{"compound": "Na3AgH4O4", "space_group": "Cm", "method": "r²SCAN", "calculated smallest direct gap [eV]": 1.793}
{"compound": "hexagonal titanium nitride", "space_group": "P63/mmc, hexagonal", "method": "vdW-DF-cx", "density of states at the Fermi level [states/eV per atom]": 0.575}
{"compound": "Ag2BiNbO6", "space_group": "R-3", "method": "PET-OMat-S (machine-learned potential)", "volume [Å³/atom]": 13.4}
{"compound": "WTiO4", "space_group": "Cmmm", "system": "+3% biaxial strain in the (010) plane", "method": "r²SCAN", "longest distance from O to its first shell of neighbours [Å]": 2.034, "strain normal to the (010) plane [%]": -1.362}